First-principles data

formula	space group	system	functional	remark	ω_max(Γ) [cm⁻¹]	measured
LaPdGa2Al4	P4/mmm	-	PET-MAD-S 1.6 (machine-learned potential)	without LO-TO splitting	331	-
SnPb3CGe3	P3m1	-	r2SCAN meta-GGA	without LO-TO splitting	454	-
NiB4	R-3m	+2% biaxial strain in the (0001) plane, other dimensions held	GGA-PBEsol	without LO-TO splitting	926	-
BiRhCl6	C2	-	r2SCAN+D3(BJ)	without LO-TO splitting	311	-
Rh2Al3	P-3m1	-	r2SCAN meta-GGA	without LO-TO splitting	347	-
MgAg2GeSe4	I-4	-0.8% uniaxial strain along [100]	PET-MAD-S 1.6 (machine-learned potential)	without LO-TO splitting	285	-
HfTiSn2	P4/mmm	-	optB88-vdW	without LO-TO splitting	215	-
Ba4CaTe5	I4/mmm	+1.6% biaxial strain in the (110) plane	PET-OMat-S (machine-learned potential)	without LO-TO splitting	148	-
MgPt2In	I4/mmm	ε_biax = +3% in the (001) plane, all other strains zero	GGA-PBEsol	without LO-TO splitting	258	-
Al4NAs3	Amm2	+3% isotropic strain within the (010) plane	HSEsol	without LO-TO splitting	570	-
Ta4W	R-3m	-	HSE06 hybrid DFT	without LO-TO splitting	176	-
GaB3Sb2As2	Cm	+1% axial strain in the [010] direction	PET-OMAD-S (machine-learned potential)	without LO-TO splitting	626	-
YInSe3	P21/m	-	PET-OMAD-S (machine-learned potential)	without LO-TO splitting	237	-
YTlSnI6	P312	-	PET-OMat-S (machine-learned potential)	without LO-TO splitting	153	-
antiperovskite La3InO	Pm-3m	-	HSE06 hybrid DFT	without LO-TO splitting	339	-
Ag2Cu3Al2	C2/m	-3% axial strain in the [001] direction	PET-MAD-S 1.6 (machine-learned potential)	without LO-TO splitting	293	-
CdP2O6	P-31m	-	GGA-PBEsol	without LO-TO splitting	880	-
Pt2Pd2Zn	Immm	-	GGA-PBEsol	without LO-TO splitting	216	-
In3PSb2	Imm2	-	AM05	without LO-TO splitting	297	-
Ta6MoRh	Cmmm	-	HSE06 hybrid DFT	without LO-TO splitting	225	-
K2ZnGeCl6	R3	+3% isotropic strain within the (10-10) plane	B3LYP	without LO-TO splitting	333	-
Sr6AsN	C2/m	-	HSE06 hybrid DFT	without LO-TO splitting	263	-
P2Te5	Fdd2	-	r2SCAN meta-GGA	doubtful: it relaxed to a cell whose proportions differ from the given one's by over 8%; without LO-TO splitting	331	-
Ti3Pt3Ge2C	I-4m2	-	r2SCAN meta-GGA	without LO-TO splitting	332	-
W3Ta	Pm-3n	-	PET-OMAD-S (machine-learned potential)	without LO-TO splitting	214	-
CaCl2-type PtO2	-	-4.5% strain along the [001] axis, no transverse cell relaxation	GGA-PBEsol	without LO-TO splitting	739	unstrained PtO2 (α, P-3m1): highest zone-centre phonon = 560 cm⁻¹ (Eg, highest of Raman-active modes only, Raman scattering)
Cu3Ni2	C2/m	on the lattice of Mo3Ni2	r2SCAN meta-GGA	without LO-TO splitting	188	-
CsNaK2I4	P2/m	-	r2SCAN meta-GGA	without LO-TO splitting	129	-
ThSi2-type YSi2	I41/amd	ε_biax = +1.5% in the (001) plane, all other strains zero	r2SCAN meta-GGA	without LO-TO splitting	398	-
RbCaSbBr6	P312	-	HSE06 hybrid DFT	without LO-TO splitting	209	-
Al3N2P	P3m1	-	r2SCAN meta-GGA	without LO-TO splitting	786	-
MoNiAl2	P4/mmm	-	GGA-PBEsol	doubtful: differences from other cells or methods may come from unequal k-meshes, smearings or other settings; without LO-TO splitting	401	-